Compound & Symmetry & Theory & Remark & Result \\
\hline
Au6Ag3Ge & P2_1/m & r²SCAN & - & mean Bader basin volume V_Bader of Ag 15.6 Å3; mean Bader basin volume V_Bader of Au 18.8 Å3; mean Bader basin volume V_Bader of Ge 15.6 Å3 \\
Sr2GeO4 & Ama2 & r2SCAN shifted to the HSE06 gap & - & direct-transition absorption onset at α = 1 × 10⁴ cm⁻¹ 5.16 eV; computed E_onset − E_g 0.19 eV; direct-transition absorption onset at α = 10 × 10⁴ cm⁻¹ 6.25 eV; direct absorption coefficient at 589 nm 0.00 per μm; ideal PCE at 0.5 μm absorber thickness (direct transitions only) 0.0 % \\
La2MgIr4As3 & P-4m2 & r²SCAN & metallic, and in good metals electrons carry most of the heat & B/G ratio 2.56; longitudinal sound velocity v_L 4.44 km/s; transverse sound velocity 2.25 km/s; average speed of sound 2.52 km/s; Debye temperature 283 K; lower limit of lattice thermal conductivity 0.70 W/(m K) \\
C6H4F2 & P21/c & r2SCAN+rVV10 & - & F-site V_zz 27.4 ×10²¹ V/m²; F-site field-gradient asymmetry parameter 0.17 \\